Calculations on IrAgTe4 in P2/m (at 1 GPa) with TM yield a volume per atom of 25 Å³ per atom.